OFR2 run on Nb3Te (No. 223), Y_Nb, substituted fraction x = 1/24 finished: density of states within about 0.4 eV of the Fermi level = 0.534 states/eV per atom
r²SCAN run on D022 NbPd3, Cd_Nb, 11.1% Cd doping finished: density of states within about 0.4 eV of the Fermi level = 0.476 states/eV per atom
r²SCAN run on ZrV15C8S8 (No. 156) finished: density of states within about 0.4 eV of the Fermi level = 0.672 states/eV per atom
HSEsol run on indium bismuthide (InBi) (No. 129), Au_In, substituted fraction x = 1/16 finished: density of states within about 0.4 eV of the Fermi level = 0.320 states/eV per atom